| Compound | Symmetry | Case | Theory | Remark | Maximum binding energy among the configurations examined (attraction positive) [eV] |
|---|---|---|---|---|---|
| ruthenium aluminide (RuAl) | No. 221 | interstitial O paired with F sitting off-centre in the Ru vacancy, CsCl structure, 108-atom host supercell | DFT (r2SCAN) | not checked against measurements; may include binding to the vacancy beside F | 1.216 |